First-principles data

At the PBE level, Sn4Hf3GeN8 (Pm) (ε_biax = +0.5% in the (100) plane) shows an electron effective mass of 0.47 m₀.
At the PBE+D3(BJ) level, W2MoReSe8 (P3m1) (ε_biax = -0.75% in the (10-10) plane) shows a density of states N(E) averaged over approximately EF ± 0.4 eV of 0.252 states/eV per atom, a largest local magnetic moment (spin contribution) of 0.004 μ_B, an E_strained − E_unstrained of 1.105 meV per atom and a ⟨σ∥⟩ (tension positive) of -1.029 GPa.
At the PBEsol level, GaAl2N3 (P3m1) (+1% biaxial strain in the (0001) plane) shows an average volume per atom of 10.9 Å³/atom.
According to r2SCAN+D3(BJ), silicon diselenide (P-3m1) has a relative energy E_rel (reference: Ibam structure) of 96.24 meV per atom.
According to PBE+SOC, HfNi2Si2 (I4/mmm) (ε_biax = -1.2% in the (001) plane) has a density of states N(E) averaged over approximately EF ± 0.2 eV of 0.572 states/eV per atom.
According to SevenNet-0 (machine-learned potential), ordered NbAs0.75P0.25 (P1) (ordered, space group P1, 38% unlike pairs) has a total energy with respect to the Cm-ordered phase of -0.341 meV per atom.
At the GFN1-xTB (tight binding) level, Al3P2As (P3m1) (+2.4% biaxial strain in the (0001) plane) shows an E_strained − E_unstrained of 10.46 meV per atom and a ⟨σ∥⟩ (tension positive) of 3.116 GPa.
At the PET-OMat-S (machine-learned potential) level, ordered BaHf0.25Zr0.25Ti0.5O3 (Amm2) (ε_biax = +1% in the (100) plane) shows an E_strained − E_unstrained of 2.229 meV per atom and a ⟨σ∥⟩ (tension positive) of 2.400 GPa.
At the PBE+D3 level, hexagonal cadmium telluride shows a B0 of 40 GPa. In the lab, CdTe (cubic ZnS type, F-43m) shows a bulk modulus of 42 GPa (mean cation polyhedral modulus, equals crystal's by symmetry).
According to PBEsol, cubic pyrochlore calcium pyrotantalate has a hole effective mass (harmonic mean over directions) of 1.545 m₀.
According to PBE+U, Cu4FeF7 (F-43m) has an average volume per atom of 15.2 Å³/atom.
At the PBEsol level, BaSrZrSnO6 (P4/nmm) (remark: doubtful) shows a hole effective mass (harmonic mean over directions) of 1.196 m₀.
At the MACE-MPA-0 (machine-learned potential) level, La3Sn4 (Cmcm) (-2.25% uniaxial strain parallel to [010]) shows an E_strained − E_unstrained of 3.690 meV per atom and an applied uniaxial stress (σ > 0 for tension) of -1.713 GPa.
According to optB88-vdW, RuMn3S8 (R-3) has a total magnetic moment per atom of 0.25 μB/atom.
At the PBE level, a 2D sheet of BiSbS3 (under an in-plane biaxial strain of +2.4%) shows a calculated VBM–CBM gap of 1.11 eV.
According to PBEsol, D03 Fe3Ga (remark: without LO-TO splitting) has a highest optical phonon frequency at Γ of 286 cm^-1.